First-principles data

Li2PdBr6 [P-31m, No. 162], atomically thin sheet, 1 layer by LDA -> IP 7.13 eV